DFT results

[DFT (PBEsol)] monoclinic Ni5Ge2Si3 (C2/m, monoclinic): average distance from the Ni site to its first coordination shell = 2.692 angstrom